Calculated properties

InGa (Fd-3m) | DFT-PBEsol (remark: doubtful) | Fermi-surface average of v_F: 9.565 10⁵ m/s
AgIn2Sn (Cm) | HISS | Fermi-surface average of v_F: 9.862 10⁵ m/s